Calculated properties

Within r²SCAN, SrCd5Se6 (C2/m) is found to have a computed smallest direct gap of 1.191 eV.